Simulation summary

one excess H2O in molecular or dissociated (2 OH) form in a-InGaZnO$_4$ with its density lowered to 5.53 g/cm³, Fermi level at the conduction band minimum, versus a gas-phase water molecule / r2SCAN (remark: a learned potential made the glass; not checked against measurements, and a related check on crystals missed; without dispersion) / formation-energy standard deviation over sites beside voids, charge 0, dissociated as 2 OH: 0.31 eV